Q: What does r2SCAN + SOC give for mobile holes (h⁺) in defect chalcopyrite In2ZnSe4?
A: The highest power factor over relaxation time (with a coefficient of at least 100 microvolt per K, 300 K) is 8.3 ×10¹⁰ W/(m K² s).

Task: estimate the r2SCAN + SOC result for electron carriers in monoclinic PdLa2S3 (C2/c, No. 15).
Answer: highest power factor over relaxation time (with a coefficient of at least 100 microvolt per K, 300 K) 2.8 ×10¹⁰ W/(m K² s), highest power factor over relaxation time (with a coefficient of at least 100 microvolt per K, 600 K) 7.5 ×10¹⁰ W/(m K² s) and highest power factor over relaxation time (with a coefficient of at least 100 microvolt per K, 900 K) 14 ×10¹⁰ W/(m K² s)

Task: estimate the HSE06 + SOC result for electrons in orthorhombic NaTaO3 (Pnma).
Answer: highest power factor over relaxation time (300 K) 22 ×10¹⁰ W/(m K² s), highest power factor over relaxation time (600 K) 60 ×10¹⁰ W/(m K² s) and highest power factor over relaxation time (900 K) 97 ×10¹⁰ W/(m K² s)

Task: estimate the HSE06 + SOC result for electron carriers in monoclinic InYS3 (P2_1/m, No. 11).
Answer: highest power factor over relaxation time (300 K) 5.0 ×10¹⁰ W/(m K² s), highest power factor over relaxation time (600 K) 14 ×10¹⁰ W/(m K² s) and highest power factor over relaxation time (900 K) 25 ×10¹⁰ W/(m K² s)

Q: What does HSE06 + SOC give for mobile holes (h⁺) in tetragonal Ag3SbO4 (P4_122, No. 91)?
A: The highest power factor over relaxation time (300 K) is 9.6 ×10¹⁰ W/(m K² s), the highest power factor over relaxation time (600 K) is 17 ×10¹⁰ W/(m K² s) and the highest power factor over relaxation time (900 K) is 18 ×10¹⁰ W/(m K² s).

Task: estimate the r2SCAN + SOC result for mobile holes (h⁺) in triclinic Mo2Ca5N7 (P-1, No. 2) (remark: The undoped crystal's own electrons and holes change the coefficient by 10 μV/K or more up to 10¹⁸ per cm³ at 900 K, and the second set's often at heavier doping and lower temperature too. Those values hang on the gap, and on giving electrons and holes the same relaxation time. r2SCAN usually makes a gap too narrow. HSE06 gives these bands a gap of 2.20 eV; The holes are so heavy that they may hop rather than move in bands, which the calculation assumes).
Answer: highest power factor over relaxation time (300 K) 5.3 ×10¹⁰ W/(m K² s), highest power factor over relaxation time (600 K) 4.9 ×10¹⁰ W/(m K² s) and highest power factor over relaxation time (900 K) 3.9 ×10¹⁰ W/(m K² s)

Q: What does HSE06 + SOC give for electron carriers in trigonal WAl2Sr3O9 (P-3m1, No. 164)?
A: The highest power factor over relaxation time (300 K) is 19 ×10¹⁰ W/(m K² s), the highest power factor over relaxation time (600 K) is 37 ×10¹⁰ W/(m K² s) and the highest power factor over relaxation time (900 K) is 45 ×10¹⁰ W/(m K² s).

Q: What does r2SCAN + SOC give for electron carriers in monoclinic Zn3TeS2 (Cc, No. 9)?
A: The highest power factor over relaxation time (300 K) is 1.6 ×10¹⁰ W/(m K² s), the highest power factor over relaxation time (600 K) is 4.4 ×10¹⁰ W/(m K² s) and the highest power factor over relaxation time (900 K) is 7.9 ×10¹⁰ W/(m K² s).

Q: What does HSE06 + SOC give for holes in SnGe2F8 (C2/m)?
A: The highest power factor over relaxation time (300 K) is 19 ×10¹⁰ W/(m K² s), the highest power factor over relaxation time (600 K) is 26 ×10¹⁰ W/(m K² s) and the highest power factor over relaxation time (900 K) is 27 ×10¹⁰ W/(m K² s).

Task: estimate the r2SCAN + SOC result for mobile holes (h⁺) in olivine-type SnMg2S4.
Answer: highest power factor over relaxation time (300 K) 14 ×10¹⁰ W/(m K² s), highest power factor over relaxation time (600 K) 29 ×10¹⁰ W/(m K² s) and highest power factor over relaxation time (900 K) 39 ×10¹⁰ W/(m K² s)

Q: What does r2SCAN + SOC give for mobile holes (h⁺) in monoclinic IrSiS (P2_1/c, No. 14) (remark: The undoped crystal's own electrons and holes change the coefficient by 10 μV/K or more up to 10¹⁸ per cm³ at 900 K, and the second set's often at heavier doping and lower temperature too. Those values hang on the gap, and on giving electrons and holes the same relaxation time. r2SCAN usually makes a gap too narrow. HSE06 gives these bands a gap of 1.75 eV)?
A: The highest power factor over relaxation time (300 K) is 19 ×10¹⁰ W/(m K² s), the highest power factor over relaxation time (600 K) is 49 ×10¹⁰ W/(m K² s) and the highest power factor over relaxation time (900 K) is 72 ×10¹⁰ W/(m K² s).

Q: What does HSE06 + SOC give for electron carriers in monoclinic TiSrGeO5 (P2_1/c, No. 14)?
A: The highest power factor over relaxation time (with a coefficient of at least 100 microvolt per K, 300 K) is 8.2 ×10¹⁰ W/(m K² s).

Q: What does r2SCAN + SOC give for holes in Ag2MgSiS4 (I-4)?
A: The highest power factor over relaxation time (300 K) is 18 ×10¹⁰ W/(m K² s), the highest power factor over relaxation time (600 K) is 34 ×10¹⁰ W/(m K² s) and the highest power factor over relaxation time (900 K) is 38 ×10¹⁰ W/(m K² s).

Task: estimate the r2SCAN + SOC result for electron carriers in tetragonal Sn3Ba4O10 (I4/mmm, No. 139).
Answer: highest power factor over relaxation time (300 K) 2.7 ×10¹⁰ W/(m K² s), highest power factor over relaxation time (600 K) 6.9 ×10¹⁰ W/(m K² s) and highest power factor over relaxation time (900 K) 11 ×10¹⁰ W/(m K² s)

Q: What does r2SCAN + SOC give for electron carriers in orthorhombic RhScMgO4 (Imma, No. 74)?
A: The highest power factor over relaxation time (300 K) is 14 ×10¹⁰ W/(m K² s), the highest power factor over relaxation time (600 K) is 38 ×10¹⁰ W/(m K² s) and the highest power factor over relaxation time (900 K) is 59 ×10¹⁰ W/(m K² s).

Q: What does HSE06 + SOC give for electron carriers in rhombohedral SnSe2 (R-3m, No. 166)?
A: The highest power factor over relaxation time (300 K) is 8.3 ×10¹⁰ W/(m K² s), the highest power factor over relaxation time (600 K) is 23 ×10¹⁰ W/(m K² s) and the highest power factor over relaxation time (900 K) is 41 ×10¹⁰ W/(m K² s).